Simulation summary

According to r²SCAN+rVV10, SnBa₂CsS₄ (Cmcm, orthorhombic) has a reflectance at 450 nm of 15 %, a reflectance at 550 nm of 12 %, a reflectance at 633 nm of 11 % and a reflectance at 650 nm of 11 %.
According to r2SCAN, CoNiCuGa (F-43m) has an avg. spin mag. moment per Co (own + induced) of 1.38 μB.
At the r2SCAN level, Ir₂Mg₃Y₄ (P2/m, monoclinic) shows a Drude plasma frequency of 3.18 eV, a root-mean-square Fermi velocity of 3.70 ×10⁵ m/s, a resistivity–mean free path product (ρλ) of 19.0 ×10⁻¹⁶ Ω m², an ω_p,min of 3.01 eV, a maximum plasma frequency of 3.44 eV and a ρ × λ (best axis) of 17.3 ×10⁻¹⁶ Ω m².
At the r²SCAN+U level, PdNiSrO₄ (Imma, orthorhombic) (remark: elastically unstable) shows a C44 of 43.4 GPa, a C55 of 40.5 GPa and a C66 of -9.7 GPa.
At the r2SCAN level, HfCu8Au3 (R3m) shows an unscreened Drude ħω_p of 3.03 eV, an unscreened plasma energy (minimum over polarisation directions) of 2.85 eV, a plasmonic quality factor −ε_1/ε_2 at 633 nm of 0.25, a solar energy absorption of an opaque layer of 33 %, a T_vis of a 10 nm film of 22 % and a hyperbolic spectral bandwidth Δ(ħω) of 0.00 eV.
According to HSE06, Ra2Cu(PO4)2 (C2/m) has a calculated E_g^dir of 4.18 eV and a calculated band gap in the presence of spin-orbit coupling of 4.14 eV.
At the r²SCAN+rVV10 level, SnY₃Rb₃Se₈ (R3̄m, rhombohedral) shows a calculated E_g^dir (with SOC) of 0.26 eV.
At the r2SCAN level, In₂Ca₃Ge₄ (C2/m, monoclinic) shows a Ca 3d projected DOS at the Fermi level (states/eV per Ca atom) of 0.079, an In 5s projected DOS at the Fermi level (states/eV per In atom) of 0.046, an In 5p projected DOS at the Fermi level (states/eV per In atom) of 0.049, a Ge 4s projected DOS at the Fermi level (states/eV per Ge atom) of 0.018 and a Ge 4p projected DOS at the Fermi level (states/eV per Ge atom) of 0.11.
According to r2SCAN, Hf2Ni2Cu (P4/mbm) has an average QTAIM atomic volume of Hf of 13.7 Å³, an average QTAIM atomic volume of Ni of 16.1 Å³ and an average QTAIM atomic volume of Cu of 16.7 Å³.
At the r2SCAN level, GaCuNiTi (F4̄3m, cubic) shows a bulk elastic modulus of 169 GPa.
According to r²SCAN+rVV10 shifted to the HSE06 gap, PdKCsBr₄ (Pmmm, orthorhombic) has a long-wavelength refractive index of 1.80, an electronic part of the relative permittivity (ε_el) of 3.23, a refractive index at 589 nm of 1.86, a double refraction at long wavelengths of 0.250, a Δn at 589 nm of 0.313 and an optical absorption edge at 1 μm⁻¹ (direct transitions only) of 3.56 eV.
At the r2SCAN level, Sn₂Ir₂RhMgY₃ (Amm2, orthorhombic) shows a CIELAB lightness L* of 75, an a* coordinate in CIELAB color space of -1, a CIELAB b* of -3 and a CIELAB chroma of 3.